Calculated properties

AMSET without the carriers' screening of phonons (r2SCAN's bands fitted to HSE06's, with spin-orbit coupling) predicts that Rb2In6As4Se [Fmm2] (temperature: 600, bands: hse06, carriers: holes, doping: 19) has an AMSET-calculated hole mobility μh at 600 K of 6 cm2/V·s, a second-best-axis μp at 600 K computed with AMSET of 6 cm2/V·s, a polar optical phonon (POP) fraction of intrinsic hole scattering at 600 K of 98 %, a polar optical phonon scattering rate of holes in the pure crystal at 600 K of 184.0 per ps, a hole drift mobility μ computed using AMSET at a carrier density of 10¹⁹ cm⁻³ and 600 K of 6 cm2/V·s and a σ (p = 10¹⁹ cm⁻³, 600 K, AMSET) of 9 S/cm.

Boltzmann equation in r2SCAN gives beta-silylpotassium [Pnma, orthorhombic] an average phonon linewidth-to-frequency ratio at 300 K from the Boltzmann transport equation with r2SCAN of 8.65 %.

DFT (r2SCAN) gives Sr4Ta3VO12 (0001) [R-3, rhombohedral] an E_vac − EF of 2.96 eV.

r2SCAN+rVV10 gives InSb2O6 [P4_2/mnm, tetragonal] a width of the transparency window above the lowest plasmon of 1.26 eV, a hyperbolic bandwidth of 0.00 eV, a CIELAB chroma of 16, a CIELAB L* of 28, a CIELAB a* of -4 and a yellowness (b*) of -16.

r2SCAN+rVV10 predicts that NaGeTaO5 (20-1) [C2/c, monoclinic] has a specific surface energy of 1.22 J m⁻².

DFT (r2SCAN) predicts that Ca3YB8O15N [P6_3, hexagonal] has a mean atomic volume of 8.9 Å³ per atom.

r2SCAN+rVV10 gives CaPb4Te5 (130) [I4/m, tetragonal] a specific surface energy of 0.35 J m⁻².

DFT (r2SCAN) gives V2CrGa [F-43m, cubic] a shear modulus of elasticity of 68 GPa and an E of 172 GPa.